{"formula": "P21/c ZrO2 with 6.25% of the cations replaced by Sr and 12.5% by Nb", "case": "zero stress, one Zr26Nb4Sr2O64 special quasirandom structure (SQS)", "xc": "r2SCAN+rVV10", "monoclinic angle [°]": 98.9, "volume per cation [Å3]": 35.18}
{"formula": "gas-phase reaction Rh(acac)(cod) + SiHCl3 = Rh(SiCl3)(cod) + acacH", "case": "Hacac: acetylacetone (enol), acac: acetylacetonate, cod: 1,5-cyclooctadiene", "xc": "r2SCAN-D4//ωB97X-D3(BJ)", "remark": "not checked against measurements; an atom bridges the metal and another atom in the product", "298 K reaction enthalpy [kJ mol⁻¹]": 85.9}
{"formula": "gaseous CrF5", "case": "name: chromium pentafluoride", "xc": "binary-encounter-Bethe (BEB) theory on G0W0 levels//ωB97X-D3(BJ)", "remark": "not checked against measurements", "total ionization cross section at an incident electron energy of 15 eV [Å²]": 0.0222, "total ionization cross section at an incident electron energy of 20 eV [Å²]": 1.11, "total ionization cross section at an incident electron energy of 30 eV [Å²]": 3.86, "total ionization cross section at an incident electron energy of 50 eV [Å²]": 6.91, "total ionization cross section at an incident electron energy of 70 eV [Å²]": 8.31, "total ionization cross section at an incident electron energy of 100 eV [Å²]": 9.07}
{"formula": "fluorinated monoclinic ZrO2(-111), with 18.0 F per nm²", "case": "etch step *ZrF4 + HCl(g) → *ZrF4-Cl + H (on 1 O), where Cl is shared with Zr (HCl splitting its H-Cl bond), at a site with one Zr that starts bonded to O at 1.97, O at 1.99, O at 2.24, F at 2.02, F at 2.07, F at 2.16 and F at 2.36 Å, 1.33 nm² cell", "xc": "r2SCAN+rVV10", "remark": "the product is barely a minimum; the surface is metastable, as it has a lower form", "product Zr-Cl bond length (new bond) [Å]": 2.50}
{"formula": "N3≡Ga• + OH near the polar-face Si3N4/Al0.25Ga0.75N interface", "case": "Al0.25Ga0.75N side of interface 1 with Si3N4 (Al0.25Ga0.75N(0001), metal polarity), distance 0.6 Å", "xc": "HSE", "remark": "one site in one model; the site was built around H, so may be tight; a lower structure may be missing; the passivant also bonds to other atoms; its depth differs with its charge; not checked against measurements", "dissociation energy into the defect plus a free OH radical (positive if bound), charge 0 conserved [eV]": 5.37, "binding energy relative to an isolated OH radical (positive if bound), EF at the middle of the Al0.25Ga0.75N gap [eV]": 4.34}
{"formula": "*MoO2 → *MoO + *O on Mo(110) predosed with carbon to 7.1 atoms nm⁻²", "case": "in-plane cell area 1.12 nm²", "xc": "rev-vdW-DF2", "remark": "this method missed its lab check on clean surfaces' barriers; the layer has a lower arrangement that the search missed; the surface itself rearranges; the search may have missed a lower arrangement of the layer; may include a further rebuilding of the surface; the clean surface's value is doubtful", "TS energy shift, covered minus clean surface, gas-referenced [eV]": -0.03}
{"formula": "Si(100)-(2×1)-H with singly H-terminated dimer atoms", "case": "reaction Si-H* + Mn(iPr-amd)2 → Si-Mn(iPr-amd)* + HiPr-amd (ligand exchange on a hydrogen-ended surface; iPr-amd = N,N'-diisopropylacetamidinato), A = 1.18 nm² per surface cell", "xc": "r2SCAN+rVV10", "bond distance of the new Mn-Si bond in the product state [Å]": 2.49}
{"formula": "hydroxylated hexagonal La2O3(0001), with 10.0 OH per nm²", "case": "Zr atom (in C6H18N3Zr; bonded to 3 N, and to 3 O of the surface) of the adsorbed product of the step O-H* + Zr(NMe2)4 → O-Zr(NMe2)3* + HNMe2, coverage 0.83 per nm²", "xc": "PBEsol ΔSCF on r2SCAN+rVV10 geometries", "remark": "not checked against measurements; one of several forms of this termination; the surface is metastable, as it has a lower form; the product may have lower forms; a little less sure, as it converged slowly; less sure for a transition metal in a compound", "core-level Zr 3d5/2 binding-energy shift relative to Zr bonded to 4 N in gaseous Zr(NMe2)4 [eV]": -1.33}
{"formula": "amorphous Ga-Zn mixed oxide with a molar Ga-to-Zn ratio of 5:1", "case": "Ga atom (with a share of the trapped electrons; neighbours O at 1.90, 1.94 and 1.95 Å; H at 2.07 Å; nearest metal Ga at 2.57 Å; 1.61 Å from the defect) at an O vacancy holding one H (charge -1; as H on metal; the missing O was bonded to 3 Ga; nearest metals Ga at 1.6 Å, Ga at 1.7 Å, Ga at 2.2 Å, Ga at 3.2 Å and Ga at 3.3 Å)", "xc": "LAK ΔSCF on r2SCAN geometries", "remark": "not checked against measurements; a learned potential made the glass; metals trap two of the electrons; without the cell's charged background, about 0.2 eV higher per unit of positive charge", "Ga 2p core-level binding energy shift relative to the Ga average in the defect-free film [eV]": -0.28}
{"formula": "otherwise clean InAs(001)-β2(2×4) surface", "case": "reaction H2(g) + CH3* → H* + CH4(g) (exchange with a surface group; the molecule's H atom bonds to the surface group's C atom, and the rest of the molecule stays on the surface) at a surface In atom at the trench's edge, H* on an As next to the site, 2.96 nm² cell", "xc": "HSE06-D3(BJ)//r2SCAN+rVV10", "remark": "not checked against measurements", "energy of adsorption before reaction, with negative values for bound states [eV]": -0.12, "overall reaction energy, from separated reactants to separated products [eV]": 0.07, "energy change from the separated reactants to the separated products, at the energetically preferred site found [eV]": -0.37, "product-complex energy relative to the separated reactants (products adsorbed, not yet desorbed) [eV]": -0.22, "product desorption energy [eV]": 0.29}
{"formula": "an extra Ir atom in amorphous SiO2 with one OH group to six Si", "case": "charge 0, mean over cells' lowest sites", "xc": "HSE06 on r2SCAN geometries", "remark": "not checked against measurements; the glass is a bond-switching model", "E_sol (ref. free Ir atom) [eV]": -2.38}
{"formula": "free-standing (001) slab of antipolar orthorhombic (Pbca) ZrO2 with 6 cation layers", "case": "10.1 × 5.3 × 5.1 Å cell setting, bare surfaces, 2 Zr replaced by Gd in the topmost cation layer and 1 O removed from the slab per 53 Å² cell", "xc": "r2SCAN+rVV10", "remark": "not checked against measurements; includes a lasting rearrangement of the host", "average bond-vector distortion on doping, cation layer 1 counted from the dopant side [Å]": 0.76, "average bond-vector distortion on doping, cation layer 2 counted from the dopant side [Å]": 0.35, "average bond-vector distortion on doping, cation layer 3 counted from the dopant side [Å]": 0.14, "average bond-vector distortion on doping, cation layer 4 counted from the dopant side [Å]": 0.03, "average bond-vector distortion on doping, cation layer 5 counted from the dopant side [Å]": 0.02, "average bond-vector distortion on doping, cation layer 6 counted from the dopant side [Å]": 0.01}